First-principles data

Calculations on the (110) facet of SrHfPd2 [P4/mmm] (slab thickness = 9.6 Å) with optB88-vdW yield a density of electronic states g(E) within roughly 0.2 eV on either side of the Fermi level of 0.709 states/eV per atom. Calculations on a palladium-for-cobalt substitution (PdCo) in CsCl-type CoGa (substitution level 1/16) with MS-PBEl yield a density of electronic states g(E) within roughly 0.4 eV on either side of the Fermi level of 0.475 states/eV per atom, a spin polarisation in the vicinity of the Fermi level of 24.70 %, a net magnetic moment of the simulation cell (spin only) of 7.912 μ_B and a largest local spin magnetic moment μ_spin of 0.745 μ_B. Calculations on a vanadium-for-tin substitution in a sheet of Hf2SnSe6 (substitution level 1/4) with MACE-MPA-0 (machine-learned potential) yield a substitution energy E_sub of -0.95 eV. With GGA-PBEsol, we obtain for a neutral vacant silver site (VAg) in Ni4AgIn [F-43m] (24-atom cell, chemical potentials of the pure elements) (remark: not the ground state; doubtful) an E_f of 1.19 eV. With r2SCAN+rVV10, we obtain for the (11-20) facet of RbCdIrCl6 [P312] (slab thickness = 9.8 Å) a surface energy per unit area of 0.48 J m⁻². With HSEsol, we obtain for Cs2PoI6 [Fm-3m] a calculated band-gap energy of 2.39 eV. Calculations on BiAsSe [Pnma] with SevenNet-0 (machine-learned potential) yield an atomic volume of 26.8 Å3/atom. Calculations on the (110) facet of HfPd2Au [P4/mmm] (slab thickness = 12.1 Å) with HSE12s (remark: doubtful: it includes the strain energy of another functional's geometry) yield a surface energy per unit area of 1.39 J m⁻². Calculations on an antimony-for-aluminum substitution (SbAl) in θ-Al2Cu (6.25% Sb-doped) with r²SCAN yield an a-axis lattice constant of 6.028 Å, a cell parameter along the c axis of 4.893 Å, an avg. dopant–NN distance (15 neighbors) of 3.004 Å and a relative variation of the volume per atom of 2.893 %. With r²SCAN, we obtain for a neutral vacant silicon site (VSi) in BaAlSiF [P4/nmm] (32-site supercell) a mean radial shift ⟨Δr⟩ of the defect's first neighbours (negative if inward) of 0.004 Å and a maximum host-atom displacement of 0.068 Å. With LDA, we obtain for a sulfur-for-selenium substitution (SSe) (site 3 of 3) in Cu3PSe4 [Pmn2_1] (substitution level 1/16) (remark: doubtful: it includes the strain energy of another functional's geometry) a substitution energy E_sub of -0.50 eV. Calculations on Sr3Ga2O6 [I4/mmm] with GGA-PBEsol yield an atomic volume of 13.5 Å3/atom.